{"compound": "Ta6S", "space_group": "P-1", "system": "interstitial Au", "method": "r²SCAN", "total magnetic moment of the cell with one extra Au atom relative to the pristine cell [Bohr magnetons]": 0.00}